When a neutral Zr vacancy (next to 1 S, 4 Se and 1 Te) in a sheet of Zr$_3$S$_2$Se$_3$Te (supercell size: 27 atoms) is calculated with HSE12, the calculated width of the largest electronic gap close to E$_F$ is 1.835 eV and the calculated ε(lowest unoccupied) − ε(highest occupied) is 1.835 eV.